{"formula": "free h-BN monolayer in vacuum", "case": "recoil ejection of B from the surface, kick 50° from the outward normal at a random open azimuth to the outermost B, which has 3 B-N bonds to the surface, 4.06 nm² cell at 0 K, single trajectory after a 20.46 eV recoil", "xc": "r²SCAN molecular dynamics", "outward normal displacement of B at t = 4.53 fs [Å]": 0.54, "outward normal displacement of B at t = 8.9 fs [Å]": 1.02, "outward normal displacement of B at t = 15.17 fs [Å]": 1.55, "outward normal displacement of B at t = 21.81 fs [Å]": 2.01, "outward normal displacement of B at t = 32.14 fs [Å]": 2.54, "outward normal displacement of B at t = 49.56 fs [Å]": 3.02}